Simulation summary

Pt(111) with adsorbed CH₃CHNH was studied in rev-vdW-DF2, where its shortest C–Pt bond length between adsorbate and surface equals 2.08 Å, its shortest N–Pt bond length between adsorbate and surface equals 2.08 Å, its longest C-H bond length in the adsorbate equals 1.11 Å, its r(C–C) within the adsorbate equals 1.51 Å, its C–N bond length in the adsorbate equals 1.46 Å and its N–H bond length in the adsorbate equals 1.03 Å.